DFT-PBEsol run on Ru4Co3 [R-3m] finished: average volume per atom = 12.1 Å^3/atom
DFT-r2SCAN run on Cs2FeCoF6 (cesium iron cobalt fluoride) [P-3m1] finished: maximum site-projected spin moment = 3.800 μ_B